crystal  symmetry  method  remark  excess enthalpy over a mechanical mixture of P4/mmm MgWRh2 and P4/mmm MgMoRh2 [meV atom⁻¹]
Rh6W2MoMg3  Cmmm, no. 65  r2SCAN+rVV10  doubtful: it includes the strain energy of another functional's geometry  -1.738